KNaRbSb (space group F4̄3m) by SCAN+rVV10 -> electron effective mass 0.14 electron masses
Ga₄HgP₄Se (space group R3m) by r2SCAN+D3(BJ) -> electron effective mass 0.12 electron masses
KNa₂RbSSe (space group Imm2) by optB88-vdW -> electron effective mass 0.26 electron masses
AlPSSn (space group P3m1) by DFT (LDA) -> electron effective mass 0.42 electron masses